Simulation summary

Task: estimate the r2SCAN+rVV10 result for a-Si₄₆H₃₅N₁₉ (1.956 g/cc) (remark: a learned potential made the glass; this method failed its lab check; its conductivities tend to be low).
Answer: Allen–Feldman (AF) thermal conductivity at T = 300 K 0.509 W/m·K and thermal diffusivity coefficient at 300 K 0.302 mm²/s

Task: estimate the r2SCAN+rVV10 result for a-C₅₂H₄₈ (1.716 g/cc) (remark: a learned potential made the glass; this method failed its lab check; its conductivities tend to be low).
Answer: Allen–Feldman (AF) thermal conductivity at T = 300 K 0.886 W/m·K and thermal diffusivity coefficient at 300 K 0.477 mm²/s

Task: estimate the r2SCAN+rVV10 result for a-(ZnO)₀.₅₉₆(In₂O₃)₀.₂₄₂(SnO₂)₀.₁₆₁ (remark: a learned potential made the glass; this method failed its lab check; its conductivities tend to be low).
Answer: Allen–Feldman (AF) thermal conductivity at T = 300 K 0.806 W/m·K and thermal diffusivity coefficient at 300 K 0.306 mm²/s

Q: What does r2SCAN+rVV10 give for amorphous Si48B27N25 at 2.576 g/cm³ (remark: a learned potential made the glass; this method failed its lab check; its conductivities tend to be low)?
A: The Allen–Feldman (AF) thermal conductivity at T = 300 K is 0.915 W/m·K and the thermal diffusivity coefficient at 300 K is 0.454 mm²/s.

Task: estimate the r2SCAN+rVV10 result for a-(HfO₂)₀.₆₄₄(Al₂O₃)₀.₁₃(MgO)₀.₂₂₆ (remark: a learned potential made the glass; this method failed its lab check; its conductivities tend to be low).
Answer: Allen–Feldman (AF) thermal conductivity at T = 300 K 0.864 W/m·K and thermal diffusivity coefficient at 300 K 0.338 mm²/s

Task: estimate the r2SCAN+rVV10 result for a-(ZrO₂)₀.₄₅₁(La₂O₃)₀.₂₂(HfO₂)₀.₃₂₉ (remark: a learned potential made the glass; this method failed its lab check; its conductivities tend to be low).
Answer: Allen–Feldman (AF) thermal conductivity at T = 300 K 0.824 W/m·K and thermal diffusivity coefficient at 300 K 0.349 mm²/s

Q: What does r2SCAN+rVV10 give for amorphous Ge40Se60 (remark: a learned potential made the glass; this method failed its lab check; its conductivities tend to be low)?
A: The Allen–Feldman (AF) thermal conductivity at T = 300 K is 0.178 W/m·K and the thermal diffusivity coefficient at 300 K is 0.129 mm²/s.

Task: estimate the r2SCAN+rVV10 result for a-(GeO₂)₀.₈₅₇(Nb₂O₅)₀.₁₀₃(Bi₂O₃)₀.₀₄ (remark: a learned potential made the glass; the cells have voids; this method failed its lab check; its conductivities tend to be low).
Answer: Allen–Feldman (AF) thermal conductivity at T = 300 K 0.521 W/m·K and thermal diffusivity coefficient at 300 K 0.283 mm²/s